compound  space group  method  remark  N(E) within ~0.4 eV of EF [states/eV per atom]
tetragonal FeSe  P4/nmm  LAK  doubtful  0.728